Simulation summary

## bare TiN(100) slab, reaction RuO4 → RuO3* + O* at a full inhibitor layer of pyridine (bound by pyridine → C5H4N* + ½ H2; 4.5 per nm²), less one molecule per cell,, simulation cell cross-section 1.78 nm²
r²SCAN+rVV10 results
remark: not checked against measurements; its electronic state is in doubt
ETS relative to the separated reactants: -5.36 eV
activation energy from the adsorbed state: 0.34 eV
ETS(inhibited) − ETS(uninhibited), each at its best site: 1.63 eV
reaction energy with the products still adsorbed, referenced to the separated reactants: -5.66 eV

## adsorbate-free W(110), F atom (bonded to 2 W of the surface) of the adsorbed product of the step WF6 → WF5* + F*, adsorbate coverage of 0.88 per nm²
RPBE ΔSCF on r²SCAN+rVV10 geometries results
remark: its lab check passed, but had no case like this; the product may have lower forms
F 1s core-electron binding energy (CEBE) from EF on a scale anchored to one measured line: 684.34 eV

## orthorhombic Rh2Si (Pnma, No. 62), 0.2 atomic percent excess silicon
RPBE + dilute-defect thermodynamics results
remark: the same calculation in r2SCAN missed its lab check on diffusion in compounds
effective activation energy for Rh vacancy-mediated diffusion along the a axis at 300 °C (formation + migration): 1.89 eV
effective activation energy for Si vacancy-mediated diffusion along the a axis at 300 °C (formation + migration): 5.48 eV
Q_eff ∥ a (300 °C, Si antisite-vacancy pair, formation + migration): 1.42 eV
effective activation energy for Rh interstitial-mediated diffusion along the a axis at 300 °C (formation + migration): 5.19 eV
effective activation energy for Si interstitial-mediated diffusion along the a axis at 300 °C (formation + migration): 2.64 eV

## otherwise H-saturated Si(001)(2×1), reaction PH3(g) → PH2* + H* (dissociative adsorption; PH2 goes to the Si atom and H to the Ge atom) at the two atoms of one dimer (bare Si and bare Ge), periodic surface cell, 2.36 nm²
r²SCAN+rVV10 results
P–Si distance for the bond formed in the reaction, in the product: 2.27 angstrom
H–Ge distance for the bond formed in the reaction, in the product: 1.54 angstrom

## tetragonal HfO2:Y,Nb (P42/nmc, 3.12% Y and 3.12% Nb relative to all cations), fully relaxed, single Hf30YNbO64 SQS
DFT-HSE06 results
remark: the same calculation in r2SCAN+rVV10 missed its lab check; functionals disagree widely
mean static relative permittivity at constant strain: 74.2
minimum principal value of the static relative permittivity tensor at fixed strain: 18.1
median principal value of the static relative permittivity tensor, constant strain: 91.4
maximum principal value of the clamped static dielectric tensor (constant strain): 113.1

## the reaction CH3CH(CH)NC(CH3)N* + O* → CH3CH(C)NC(CH3)N* + OH* on Co(0001)
harmonic transition-state theory on rev-vdW-DF2 results
remark: this method missed its lab check on barriers
log10 k_fwd (s⁻¹ per site, unit coverages) at 200 °C: 0.0
log10 k_fwd (s⁻¹ per site, unit coverages) at 300 °C: 2.3
log10 k_fwd (s⁻¹ per site, unit coverages) at 400 °C: 4.0
common logarithm of the rate constant of the back reaction in s⁻¹ per site, at 300 °C and unit coverages: 3.0

## monoclinic HfO2 (P21/c, No. 14), (N_O + C_O) complex, charge state +3, 3-fold coordinated O site, C1 symmetry
PBEsol at r²SCAN's lattice results
C-N bond distance at the defect site: 1.191 angstrom

## wurtzite AlN with Gd on 8.33% of the cation sites, stress-free, one quasi-random Al44Gd4N48 cell
r²SCAN+rVV10 results
remark: not checked against measurements
lattice constant a: 3.169 angstrom
c-axis lattice constant: 5.035 angstrom

## the product complex of the gas-phase ligand exchange In(CH3)3 + BCl3 → In(CH3)2Cl + BCl2CH3, singlet
PBE0-D3(BJ)//ωB97X-D3(BJ) results
remark: not checked against measurements
enthalpy at 298 K with respect to the infinitely separated reactants: -154.3 kJ mol⁻¹

## zinc-blende GaAs (F-43m, No. 216), Sb_Ga, q = +1, 1 unpaired spin, defect density 1e20 cm⁻³, without phonon-carrier scattering
PBEsol (partly with r²SCAN force constants) + T-matrix and Boltzmann transport results
remark: the same calculation in r2SCAN missed its lab check on dopants that give free carriers; leaves out scattering by the defect's spin or reorientation; from a small supercell, whose images affect the defect strongly
κL (300 K, defect mass perturbation only): 29.8 W/m-K

## α-Al2O3 (R-3c, No. 167), V_Al, charge -1, spin 1, about C1 symmetry, nucleus: O with 3 Al at 1.76 to 1.86 Å, 2.82 Å from the atom with the most spin
DD-PBE0 on HSE06 geometries results
a_iso(¹⁷O): -1.25 MHz
¹⁷O dipolar hyperfine coupling T (A∥ = a_iso + 2T): -1.44 MHz
quadrupolar coupling constant χ of oxygen-17: 2.95 MHz
spin-up minus spin-down electron count in the atom's Voronoi cell: 0.014 electrons

## the gas-phase reaction TiCp2I2 → TiCp2I + I
ωB97M-V//PBE0-D3(BJ) results
remark: unsure, as CCSD(T) disagrees
BDE at 298 K: 141.5 kJ mol⁻¹
Gibbs free energy of reaction at 298 K and 1 bar: 97 kJ mol⁻¹
Gibbs free energy of reaction at 500 K and 1 bar: 66 kJ mol⁻¹
Gibbs free energy of reaction at 700 K and 1 bar: 36 kJ mol⁻¹